Computed values

DFT-LDA predicts that rock-salt GaSb (remark: doubtful: it includes the strain energy of another functional's geometry) has a ΔE (vs. P4/nmm phase) of -118.7 meV/atom.

PBE+D3(BJ) gives zinc-blende AgI (started as I-4m2) a ΔE (vs. P4/nmm phase) of 10.90 meV/atom.

WC predicts that rhombohedral YOF (R-3m) (started as C2/m) (remark: doubtful: it includes the strain energy of another functional's geometry) has a ΔE (vs. P4/nmm phase) of -13.33 meV/atom.

revTPSS predicts that CoNi (R-3m) (remark: doubtful: it includes the strain energy of another functional's geometry) has a ΔE (vs. P4/nmm phase) of 3.62 meV/atom.

r2SCAN meta-GGA gives α-WO₃ (P4/ncc) (remark: doubtful: it includes the strain energy of another functional's geometry) a ΔE (vs. P4/nmm phase) of -2.17 meV/atom.

DFT (PBE) predicts that zinc-blende InBi (remark: doubtful: it includes the strain energy of another functional's geometry) has a ΔE (vs. P4/nmm phase) of 5.63 meV/atom.

MACE-MPA-0 (machine-learned potential) gives TiCd (Pm3̄m) a ΔE (vs. P4/nmm phase) of 155.0 meV/atom.

LDA (VWN) gives WS₃ (Pm3̄m) (remark: doubtful: it includes the strain energy of another functional's geometry) a ΔE (vs. P4/nmm phase) of 7.74 meV/atom.

r2SCAN+D3(BJ) predicts that LaTe₂ (P6₃/mmc) has a ΔE (vs. P4/nmm phase) of 401.5 meV/atom.

DFT-LDA gives ZrAg (R3̄m) (remark: doubtful: it includes the strain energy of another functional's geometry) a ΔE (vs. P4/nmm phase) of 218.1 meV/atom.

r2SCAN+rVV10 gives FeSe (P6₃/mmc) (remark: doubtful: it includes the strain energy of another functional's geometry) a ΔE (vs. P4/nmm phase) of -66.01 meV/atom.

r2SCAN meta-GGA gives SnO (Pmn2₁) (remark: doubtful: it includes the strain energy of another functional's geometry) a ΔE (vs. P4/nmm phase) of 75.77 meV/atom.